Computed values

crystal & symmetry & system & theory & remark & result \\
\hline
self-supporting (112)-cut sheet of tetragonal anatase (I41/amd) TiO₂ made up of 4 layers of cations & - & bare & HSE06 on r²SCAN+rVV10 geometries & this method missed its lab check; the k-mesh can miss a band edge & bulk-referenced ionization potential (average of the two surfaces) 8.93 eV \\
the gas-phase dissociation InMe3(OMe2) → InMe2(OMe2) + CH3 & - & - & PBE0-D3(BJ)//ωB97X-D3(BJ) & not checked against measurements & bond strength (BDE, 0 K) 2.71 eV \\
InGaZnO₄ (amorphous, quench rate = 270 K/ps) & - & Ga atom (bonded to 5 O; 3.21 Å from the defect) at an O vacancy holding two H (charge +2; as one H on metal and a hydroxyl; the missing O was bonded to 1 In, 1 Ga and 2 Zn; nearest metals Ga at 1.8 Å, In at 2.1 Å, Zn at 2.4 Å, Zn at 2.5 Å and In at 3.5 Å) & HSE06 on r²SCAN geometries & such values missed their lab check; a learned potential made the glass & ⁷¹Ga C_Q 22.7 MHz \\
the aqueous equilibrium [La(H2O)9]³⁺ + NH3 ⇌ [La(NH3)(H2O)7]³⁺ + 2 H2O & - & - & PBE0-D3(BJ)/SMD//B3LYP-D4 with no outer waters & the same calculation in ωB97M-V/SMD missed its lab check; the method's mean absolute error on like measurements is 8.8 log units & log₁₀ K_bind (25 °C) 1.0 \\
amorphous indium gallium zinc oxide with an atomic ratio of In:Ga:Zn = 1:3:2 & - & O atom (neighbours Ga at 1.83 Å (which has 3 O), Ga at 1.94 Å (4 O), Zn at 2.07 Å (4 O); 1.97 Å from the defect) at an O vacancy holding one H (charge +1; as H on metal; the missing O was bonded to 3 Ga; nearest metals Ga at 1.7 Å, Ga at 1.9 Å, Ga at 2.0 Å, Zn at 3.5 Å and Zn at 3.5 Å) & r2SCAN & such values missed their lab check; a learned potential made the glass & nuclear quadrupole coupling constant C_Q of ¹⁷O 6.43 MHz; ηQ 0.29 \\
zirconium oxide (ZrO₂) & Pca2₁ & chlorine interstitial & DD-RSH-CAM & the guest may have taken a host atom's site; this charge state isn't settled & nearest-neighbor Cl-Zr distance (charge state +2) 2.41 Å \\
the reaction SiHF* → SiH* + F* on Mo(110) & - & - & harmonic transition-state theory on rev-vdW-DF2 & this method missed its lab check on barriers & log10 of the forward rate coefficient in s⁻¹ at 200 °C 2.6; log10 of the forward rate coefficient in s⁻¹ at 300 °C 4.3; log10 of the forward rate coefficient in s⁻¹ at 400 °C 5.5; log10 of the site-normalized backward rate constant in s⁻¹ at unit coverages, 300 °C 5.9 \\
MoO₂Br on β-Mo₂N(001) with both Mo and N atoms in the terminating layer & - & - & optB88-vdW//rev-vdW-DF2 & the same calculation in rev-vdW-DF2 missed its lab check on binding energies & ΔG_ads (harmonic approximation, 200 °C, 10 Pa) -3.93 eV; ΔG_ads (harmonic approximation, 300 °C, 10 Pa) -3.62 eV; ΔG_ads (harmonic approximation, 400 °C, 10 Pa) -3.32 eV \\
am-In₂O₃ & - & In atom (neighbours O at 2.01, 2.07, 2.09, 2.13 and 2.61 Å; nearest metal In at 3.33 Å; 2.3 Å from the defect) at an O vacancy (charge +1; the missing O was bonded to 4 In; nearest metals In at 1.9 Å, In at 2.2 Å, In at 2.3 Å, In at 2.6 Å and In at 3.6 Å) & HSE06 on r²SCAN geometries & a learned potential made the glass; it may ionize in a larger cell; this form is never the stable one in HSE06 & local s spin magnetization inside the PAW sphere 0.006 electrons; p-projected spin density integrated over the atomic PAW sphere 0.003 electrons; d spin density integrated over the atom's PAW sphere 0.003 electrons \\
gas-phase ion-pair formation e⁻ + Si(O)HMe → Si(O)Me⁺ + H⁻ + e⁻ & - & - & B2GP-PLYP-D3(BJ)//ωB97X-D3(BJ) & not checked against measurements & Eth (thermochemical, 0 K) 11.10 eV \\
TaNi₂TeSe & Pnma & r2SCAN structure, axes b < a < c & HSE06 & without dispersion, so weakly bound layers or chains may lie too far apart & specific Sharvin conductance, (111) plane 0.423 ×10¹⁵ S/m² \\
Br-covered Cu(100) at a coverage of 3.9 Br atoms/nm², starting from the clean surface & - & reaction Br(g) → Br(surface), 1.01 nm² cell & rev-vdW-DF2//r²SCAN+rVV10 & r2SCAN+rVV10 missed its lab check & mean energy change of the reaction on going from zero to this coverage -3.26 eV \\
a-Ta₂O₅ with a surface OH coverage of 4.7 per nm² & - & reaction OH* + aniline → NHPh* + H2O, 1.27 nm² cell, gas at 10 Pa & transition-state theory on HSE06-D3(BJ)//r²SCAN+rVV10 & r2SCAN+rVV10 missed its lab check on sticking probabilities; one patch of a glass that a learned potential made; the slab has a lower form & log10 of the net turnover frequency in s⁻¹ at 150 °C, neglecting competing reactions -3.2; log10 of the net turnover frequency in s⁻¹ at 250 °C, neglecting competing reactions -0.3; log10 of the net turnover frequency in s⁻¹ at 350 °C, neglecting competing reactions 0.2; log10 of the net turnover frequency in s⁻¹ at 450 °C, neglecting competing reactions 0.1 \\
a-SiO₂ with a surface OH coverage of 4.1 per nm² & - & tetrakis(dimethylamido)zirconium adsorbed on a full inhibitor layer of acetic acid (bound by AcOH + OH* → C2H3O2* + H2O; 3.4 per nm²), less one molecule per cell,, 1.45 nm² cell & rev-vdW-DF2//r²SCAN+rVV10 & not checked against measurements; one patch of a glass that a learned potential made; the slab has a lower form & molecular adsorption energy, E(surface + molecule) − E(surface) − E(molecule) -0.80 eV \\
the reaction cyclo[CH(O)CHCHCHCHCH]* → C6H6* + O* on Rh(211) & - & - & rev-vdW-DF2 & this method missed its lab check & activation barrier relative to the adsorbed reactant 0.63 eV \\
fifth intermediate in the aqueous cleavage of the Si-N bond of Si(NH2)2F-NHSiH3 (a cluster model of silicon nitride) by H3PO4 with H3O⁺ & - & 3 further explicit waters, etchant at 1 mol/L, its parts already together, associative path; at this point: adduct & ωB97M-V/SMD//B3LYP-D4 & - & Si(central)–N(leaving) Wiberg index 0.47; IAO partial charge of the central Si 1.82 e; partial charge on the leaving nitrogen from intrinsic atomic orbital analysis -0.93 e \\
the reaction CH3CHC* → CH2CHC* + H* on Si-terminated TiSi(210) (axes b < c < a) & - & - & harmonic transition-state theory on RPBE//rev-vdW-DF2 & - & log10 of the forward rate coefficient in s⁻¹ at 200 °C 6.5; log10 of the forward rate coefficient in s⁻¹ at 300 °C 7.5; log10 of the forward rate coefficient in s⁻¹ at 400 °C 8.2; log10 of the site-normalized backward rate constant in s⁻¹ at unit coverages, 300 °C 9.8 \\
Pca2₁ HfO₂ with Al on 6.25% and Ta on 6.25% of the cation sites & - & stress-free, one quasi-random Hf28Al2Ta2O64 cell, uniform polarization reversal with oxygen crossing the cation planes, through Pbcm & r²SCAN+rVV10 & - & mean distance moved by the anions relative to the cations 0.743 Å; effective charge of an anion over its travel -2.03 e \\
Si-I & - & substitutional beryllium, charge -1, spin 1/2, about C3v symmetry, nucleus: Si with 4 Si at 2.36 Å, 7.6 Å from the atom with the most spin, mean of 3 alike & r²SCAN on HSE06 geometries & probably depends on the cell's size & spin density integrated over the atom's Voronoi cell 0.009 electrons \\
gas-phase reaction GeMe4 + H2S → GeMe3(SH) + CH4 & - & - & r²SCAN-D4//PBE0-D3(BJ) & not checked against measurements & heat of reaction at 298 K (ΔH, negative if exothermic) -74.0 kJ/mol \\
gaseous SnH2(NH2)2⁻ & - & doublet, anion of: diamidodihydridotin & ωB97X-D3(BJ) & the ion is at best metastable & Sn partial atomic charge (Hirshfeld) 0.05 e; minimum Hirshfeld atomic charge among terminal H atoms on the central Sn -0.20 e; highest Hirshfeld atomic charge of a terminal hydrogen bound to the central tin -0.17 e; least positive Hirshfeld partial charge on an amido (NH2) ligand -0.35 e; most positive Hirshfeld (stockholder) charge on any NH₂ ligand -0.32 e; Sn Hirshfeld spin population 0.55 \\
CH₂OH* → CH₂* + OH* on Si-terminated tetragonal MoSi₂(112) & - & - & harmonic transition-state theory on r²SCAN+rVV10//rev-vdW-DF2 & the same calculation in rev-vdW-DF2 missed its lab check on barriers & log10 of the forward rate coefficient in s⁻¹ at 200 °C 2.9; log10 of the forward rate coefficient in s⁻¹ at 300 °C 4.5; log10 of the forward rate coefficient in s⁻¹ at 400 °C 5.6; log10 of the site-normalized backward rate constant in s⁻¹ at unit coverages, 300 °C -9.1 \\
pristine (0001) facet of Co & - & ordered monolayer of the carboxylic acid C12H24O2 (R-COOH → RCOO* + ½ H2, R = undecyl), 4.76 molecules per nm², 1 per cell & rev-vdW-DF2 & not checked against measurements; uncertain by about 0.2 μB & coating-induced spin moment change of the ferromagnetic slab 0.0 μB per molecule \\
4H-SiC & P6₃mc & fluorine interstitial next to a fluorine interstitial, 4H polytype, charge -1, spin 1/2, about Cs symmetry, nucleus: F with 1 Si at 1.70 Å, part of the defect, 2.21 Å from the atom with the most spin, mean of 2 alike & PBEsol on HSE06 geometries & this charge is never the stable one; in a test radical the isotropic part was over 25% off the all-electron value & Fermi contact hyperfine constant for ¹⁹F 297 MHz; anisotropic hf coupling A_aniso of ¹⁹F (A∥ = A_iso + 2A_aniso) 74.9 MHz \\
amorphous indium zinc oxide with an atomic In:Zn ratio of 1:1 & - & In atom (neighbours O at 2.04, 2.13, 2.16, 2.25 and 2.33 Å; nearest metal Zn at 3.01 Å; 5.35 Å from the defect) at an O vacancy (charge +1; the missing O was bonded to 2 In and 1 Zn; nearest metals In at 2.0 Å, Zn at 2.1 Å, In at 2.3 Å, In at 3.1 Å and Zn at 3.8 Å) & HSE06 on r²SCAN geometries & a learned potential made the glass; it may ionize in a larger cell; this form is never the stable one in HSE06 & local s spin magnetization inside the PAW sphere 0.002 electrons; p-projected spin density integrated over the atomic PAW sphere 0.001 electrons; d spin density integrated over the atom's PAW sphere 0.000 electrons \\
TaBr₅* + AlH₃* → AlH₃Br* + TaBr₄* step on the (110) surface of Al₃Ta with Al termination & - & - & harmonic transition-state theory on r²SCAN+rVV10//rev-vdW-DF2 & the same calculation in rev-vdW-DF2 missed its lab check on barriers & base-10 logarithm of the per-site forward rate constant in s⁻¹ at 200 °C and unit coverages 1.7; base-10 logarithm of the per-site forward rate constant in s⁻¹ at 300 °C and unit coverages 3.7; base-10 logarithm of the per-site forward rate constant in s⁻¹ at 400 °C and unit coverages 5.1; log10 of the site-normalized backward rate constant in s⁻¹ at unit coverages, 300 °C -4.9 \\
Ir & Fm3̄m & free-standing 1.36 nm thick (110) film, 10 atomic layers, 300 K, current along [1-10] & PBEsol + non-self-consistent spin-orbit coupling on rescaled r²SCAN geometries & not checked against measurements & ballistic Landauer conductance per width 24.9 G₀/nm; G_ballistic/A 1.43 ×10¹⁵ S/m²; ratio of ballistic conductance per cross-sectional area to that of the bulk 0.734; conductivity relative to bulk at the same constant relaxation time 0.501 \\
Al(CH3CH(CH2)CH3)3 adsorbed on Al-terminated θ-CuAl2(001) & - & - & rev-vdW-DF2 & some starts fell apart, so it may be short-lived & adsorption zero-point energy difference, adsorbed minus free state 0 eV; total net Bader charge summed over the adsorbate atoms -0.31 e; change in work function due to adsorption of one adsorbate per 1.83 nm² -0.12 eV; highest adsorbate normal-mode frequency (harmonic approximation) 3007 cm^-1 \\
the gas-phase dissociation In(allyl)3 → In(allyl)2 + allyl & - & - & ωB97M-V//ωB97X-D3(BJ) & not checked against measurements & bond strength (BDE, 0 K) 1.92 eV \\
reaction NiCp(NO)* → Ni(cyclo[CCHCHCHCH])(NO)* + H* on Ni(111) & - & - & RPBE//rev-vdW-DF2 & - & activation barrier relative to the adsorbed reactant 1.11 eV; apparent activation energy relative to the gas-phase reactant 0.55 eV \\
gas-phase ion-pair formation e⁻ + ZnCl2(NMe3) → ZnCl2⁻ + NMe3⁺ + e⁻ & - & - & PBE0-D3(BJ)//ωB97X-D3(BJ) & not checked against measurements & Eth (thermochemical, 0 K) 7.47 eV \\
amorphous indium gallium zinc oxide with an atomic ratio of In:Ga:Zn = 2:1:2 & - & Zn atom (with a share of the trapped electrons; neighbours O at 1.94, 1.98 and 2.21 Å; nearest metal In at 2.71 Å; 4.77 Å from the defect) at interstitial H (charge -1; as a hydroxyl; nearest metals In at 2.6 Å, Zn at 2.7 Å, In at 2.7 Å, In at 2.7 Å and In at 2.8 Å) & LAK on r²SCAN geometries & such values missed their lab check; a learned potential made the glass; it may ionize in a larger cell; metals trap two of the electrons, and in HSE06 such forms are almost never as stable as charge +1; includes a lasting rearrangement of the glass & C_Q(⁶⁷Zn) -23.9 MHz; ηQ 0.56 \\